First-principles data

Task: estimate the ωB97M-V//ωB97X-D3(BJ) result for gaseous SOF (name: fluorooxosulfur).
Answer: S 3p component of the MO hosting the attached electron after geometry relaxation of the anion 55 %, O 2p component of the MO hosting the attached electron after geometry relaxation of the anion 38 % and rms radius of the added electron's orbital at the anion equilibrium geometry 1.5 Å

Q: What does ωB97M-V//ωB97X-D3(BJ) give for gaseous Et2S2 (name: diethyl disulfide)?
A: The S 3p component of the MO hosting the attached electron after geometry relaxation of the anion is 92 % and the rms radius of the added electron's orbital at the anion equilibrium geometry is 2.1 Å.

Task: estimate the ωB97M-V//ωB97X-D3(BJ) result for gaseous SH(OEt) (name: ethoxohydridosulfur).
Answer: S 3p component of the MO hosting the attached electron after geometry relaxation of the anion 86 %, O 2p component of the MO hosting the attached electron after geometry relaxation of the anion 9 % and rms radius of the added electron's orbital at the anion equilibrium geometry 1.6 Å

Q: What does ωB97M-V//ωB97X-D3(BJ) give for gaseous WS3 (name: tungsten trisulfide)?
A: The S 3p component of the MO hosting the attached electron after geometry relaxation of the anion is 100 % and the rms radius of the added electron's orbital at the anion equilibrium geometry is 2.5 Å.

Task: estimate the ωB97M-V//ωB97X-D3(BJ) result for gaseous MoSCl2 (name: dichlorosulfidomolybdenum).
Answer: S 3p component of the MO hosting the attached electron after geometry relaxation of the anion 49 %, Mo 4d component of the MO hosting the attached electron after geometry relaxation of the anion 44 % and rms radius of the added electron's orbital at the anion equilibrium geometry 1.8 Å

Q: What does ωB97M-V//ωB97X-D3(BJ) give for gaseous SnS2 (name: tin disulfide)?
A: The S 3p component of the MO hosting the attached electron after geometry relaxation of the anion is 57 %, the Sn 5p component of the MO hosting the attached electron after geometry relaxation of the anion is 20 %, the Sn 5s component of the MO hosting the attached electron after geometry relaxation of the anion is 18 %, the weight of the relaxed anion's excess-electron orbital outside the span of the occupied free-atom shells is 6 % and the rms radius of the added electron's orbital at the anion equilibrium geometry is 2.3 Å.

Q: What does ωB97M-V//ωB97X-D3(BJ) give for gaseous Ga(SH)3 (name: tris(sulfanyl)gallium)?
A: The S 3p component of the MO hosting the attached electron after geometry relaxation of the anion is 38 %, the Ga 4s component of the MO hosting the attached electron after geometry relaxation of the anion is 29 %, the Ga 4p component of the MO hosting the attached electron after geometry relaxation of the anion is 25 %, the weight of the relaxed anion's excess-electron orbital outside the span of the occupied free-atom shells is 9 % and the rms radius of the added electron's orbital at the anion equilibrium geometry is 2.3 Å.

Task: estimate the ωB97M-V//ωB97X-D3(BJ) result for gaseous SOF2 (name: thionyl fluoride).
Answer: S 3p component of the MO hosting the attached electron after geometry relaxation of the anion 56 %, O 2p component of the MO hosting the attached electron after geometry relaxation of the anion 30 %, F 2p component of the MO hosting the attached electron after geometry relaxation of the anion 11 % and rms radius of the added electron's orbital at the anion equilibrium geometry 1.4 Å

Task: estimate the ωB97M-V//ωB97X-D3(BJ) result for gaseous CrS (name: chromium monosulfide).
Answer: S 3p component of the MO hosting the attached electron after geometry relaxation of the anion 70 %, Cr 3d component of the MO hosting the attached electron after geometry relaxation of the anion 20 %, weight of the relaxed anion's excess-electron orbital outside the span of the occupied free-atom shells 10 % and rms radius of the added electron's orbital at the anion equilibrium geometry 1.9 Å

Q: What does ωB97M-V//ωB97X-D3(BJ) give for gaseous S3 (name: trisulfur)?
A: The S 3p component of the MO hosting the attached electron after geometry relaxation of the anion is 99 % and the rms radius of the added electron's orbital at the anion equilibrium geometry is 1.9 Å.

Q: What does ωB97M-V//ωB97X-D3(BJ) give for gaseous OsS3 (name: osmium trisulfide)?
A: The S 3p component of the MO hosting the attached electron after geometry relaxation of the anion is 56 %, the Os 5d component of the MO hosting the attached electron after geometry relaxation of the anion is 43 % and the rms radius of the added electron's orbital at the anion equilibrium geometry is 2.0 Å.

Task: estimate the ωB97M-V//ωB97X-D3(BJ) result for gaseous AlS (name: aluminium monosulfide).
Answer: S 3p component of the MO hosting the attached electron after geometry relaxation of the anion 38 %, Al 3s component of the MO hosting the attached electron after geometry relaxation of the anion 35 %, Al 3p component of the MO hosting the attached electron after geometry relaxation of the anion 21 %, weight of the relaxed anion's excess-electron orbital outside the span of the occupied free-atom shells 7 % and rms radius of the added electron's orbital at the anion equilibrium geometry 2.1 Å

Q: What does ωB97M-V//ωB97X-D3(BJ) give for gaseous PtS (name: platinum monosulfide)?
A: The S 3p component of the MO hosting the attached electron after geometry relaxation of the anion is 59 %, the Pt 5d component of the MO hosting the attached electron after geometry relaxation of the anion is 37 %, the weight of the relaxed anion's excess-electron orbital outside the span of the occupied free-atom shells is 4 % and the rms radius of the added electron's orbital at the anion equilibrium geometry is 1.8 Å.